First-principles data

RPBE on rescaled r2SCAN geometries predicts that one F atom captured by the Al monovacancy in AlTiN2 (I41/amd) (F next to 1 Al and 2 Ti and 4 N, one Ti atom moved from its own site to a site of Al, including the vacancy's formation, F taken from F2 gas, removed Al referred to the pure element) (remark: not checked against measurements) has an E_sol (no ZPE) of 1.74 eV and a ZPE-corrected solution energy (ZPE from r2SCAN) of 1.79 eV.
r2SCAN meta-GGA gives C_O-La_Al in sapphire (aluminum oxide) (charge 0, C1 symmetry, local vibrational mode: the 2nd highest of 2, mainly a stretch of Al-C) (remark: its lab check passed, but had no case like this; may lie within the host's longitudinal optical band) a harmonic wavenumber ν̃ of 891 cm⁻¹.
HSE06 on r2SCAN geometries predicts that an In atom (neighbours O at 2.05, 2.15, 2.15, 2.26, 2.31 and 2.36 Å; nearest metal Zn at 3.02 Å; 5.19 Å from the defect) at an O vacancy (charge +1; the missing O was bonded to 1 In and 2 Zn; nearest metals Zn at 1.9 Å, In at 2.0 Å, Zn at 2.4 Å, Zn at 2.8 Å and In at 3.4 Å) in amorphous InGaZnO_x (In/Ga/Zn molar ratio 1/1/2) (remark: a learned potential made the glass; this form is never the stable one in HSE06) has a site-projected s spin magnetisation (PAW sphere) of 0.005 electrons, a p-orbital spin population in the atom's PAW sphere of 0.002 electrons and a d spin density integrated over the atom's PAW sphere of 0.001 electrons.
optB88-vdW//rev-vdW-DF2 gives decomposition of adsorbed CHOH to adsorbed CH and adsorbed OH on Co/Si-terminated CoSi(100) (remark: the same calculation in rev-vdW-DF2 missed its lab check) a reaction barrier measured from the adsorbed reactant of 0.74 eV.
dielectric-dependent r2SCAN hybrid on r2SCAN geometries gives the vacancy-type Frank partial dislocation in BP (boron phosphide) (F-43m) (Burgers vector b = 1/3⟨111⟩, dislocation line ∥ ⟨110⟩, stacking fault plane (111), most stable core found, periodic dipole array, core–core distance 13 Å) (remark: the same calculation in HSE06 missed its lab check) an E_HOMO − E_VBM(bulk) over both dislocation cores, with bulk Eg = 2.0 eV of 0.35 eV and a lowest empty electronic level of the two cores, referenced to the bulk Ev (Eg,bulk = 2.0 eV) of 1.52 eV.
r2SCAN meta-GGA gives tetragonal HfO2 (P42/nmc) whose cation sites are 12.5% La and 6.25% Ce and whose O sites are 3.12% vacant for charge compensation (cell and ions relaxed to zero stress, single Hf26La4Ce2O62 SQS cell) (remark: the same calculation in r2SCAN+rVV10 missed its lab check; the polar phase is strongly distorted; the tetragonal cell is distorted, and is tetragonal only on average) an energy referenced to the polar Pca21 structure of -5.3 meV per formula unit.
HSE06 on r2SCAN+rVV10 geometries predicts that O-deficient, Gd-doped monoclinic Hf0.5Zr0.5O2 (P21/c), 6.25% of cation sites holding Gd and 1.56% of O sites empty for charge neutrality (epitaxial constraint: polar phase (001), biaxial strain +1%, orientation of lowest energy for this phase, 1 SQS, Hf15Zr15Gd2O63) (remark: not checked against measurements; 4f levels left out) has a calculated bandgap (counting any defect levels) of 5.4 eV.
RPBE//r2SCAN+rVV10 gives initially adsorbate-free monoclinic HfO2(001) (restructured, HF uptake of 0.9 molecules nm⁻²) (simulation cell with a 1.05 nm² cross-section parallel to the surface) a shift of the vacuum level from the unmodified surface, relative to the potential deep in the slab of 0.03 eV.